| compound | system | method | remark | ω_max of the defect (harmonic, host fixed) [cm^-1] | QTAIM charge of that F atom [e] |
|---|---|---|---|---|---|
| F on O's site in amorphous InGaZnO4 of low density (5.53 g/cm³) | charge -1, as a fluoride ion, with two electrons trapped near it, with F bonded to Ga at 1.98 Å, Zn at 2.07 Å, Zn at 2.43 Å | DFT-r2SCAN | a learned potential made the glass; in a larger cell the conduction band may take its electrons | 325 | -0.80 |